Simulation summary

Task: estimate the EAM (force field) result for the (0001) surface of PtAu2Cu9 (P-3m1) (12.8 Å film).
Answer: γ_surf 1.33 J/m^2

Q: What does DFT (PBEsol) give for a neutral yttrium monovacancy (site 2 of 2) in Y2Sc2InN5 (Cm) (30-atom simulation cell)?
A: The calculated max. energy gap near EF is 1.450 eV and the calculated occupied-unoccupied gap is 0.000 eV.

Q: What does DFT (PBE) give for a neutral oxygen monovacancy (next to 5 Mg and 1 Zn) in Mg5ZnO6 (C2/m) (36-atom simulation cell)?
A: The mean outward displacement of first-shell atoms from the defect site is -0.025 Å and the greatest distance moved by any host atom is 0.480 Å.

Task: estimate the r2SCAN meta-GGA result for a neutral N vacancy (site 1 of 5) in Hf2Ti2NbN5 (R3m) (40-atom cell).
Answer: mean outward displacement of first-shell atoms from the defect site 0.049 Å and greatest distance moved by any host atom 0.137 Å

Task: estimate the DFT (PBE) result for neutral niobium on the tantalum site in TaNbC2 (R-3m) (28-atom supercell, referenced to the pure elements) (remark: doubtful: it includes the strain energy of another functional's geometry).
Answer: formation energy E_f 0.12 eV

Task: estimate the HSE06@PBE result for PbHgS2(11-20) surface (R3m) (t_film = 6.1 Å).
Answer: calculated min. direct gap 2.236 eV

Task: estimate the DFT (PBEsol) result for the (010) surface of La2ScInO6 (P21/c) (5.9 Å film).
Answer: γ_surf 1.09 J/m^2

Q: What does DFT (PBE) give for SnGe2SeTe2(11-20) surface (P3m1) (t_film = 4.2 Å)?
A: The ionization energy is 4.46 eV.

Task: estimate the HSE06 hybrid DFT result for iron replacing zinc in wurtzite zinc monosulfide (12.5% Fe substitution).
Answer: calculated occupied-unoccupied gap 2.953 eV, net magnetic moment of the simulation cell (spin only) 4 Bohr magnetons and highest spin moment of any atom 3.534 Bohr magnetons

Q: What does PBE+D3 give for the (110) surface of zinc-blende GaP (F-43m) (7.7 Å film) (remark: doubtful: it includes the strain energy of another functional's geometry)?
A: The γ_surf is 0.95 J/m^2.
Experiment gives it a surface energy of 1.9 J/m² (zinc-blende, (110) face).

Task: estimate the r2SCAN+rVV10 result for Mo4Se3Te5 (Pm) (remark: doubtful: it includes the strain energy of another functional's geometry).
Answer: formation energy from the elements -0.39 eV atom⁻¹

Task: estimate the HSE06@PBE result for the (110) surface of K2Se3 (Cmc21) (6.0 Å film).
Answer: calculated min. direct gap 2.297 eV